DFT results

r2SCAN molecular dynamics gives one impact of a neutral 25 eV H atom on clean (110) surface of tungsten (incident along the normal, on a line that passes 0.87 Å from W at the top and 0.84 Å from W 2.1 Å below the top, slab at 0 K, depths below the host's highest atom, negative above it) (remark: one trajectory, not a mean; leaves out the loss to the electrons, which may be larger) a change in potential energy ΔU at t = 0.1 fs of -0.57 eV, a change in potential energy ΔU at t = 1 fs of -1.73 eV, a change in potential energy ΔU at t = 1.9 fs of -2.35 eV, a change in potential energy ΔU at t = 2.8 fs of 1.93 eV, a change in potential energy ΔU at t = 3.8 fs of 4.92 eV and a change in potential energy ΔU at t = 4.7 fs of -1.11 eV.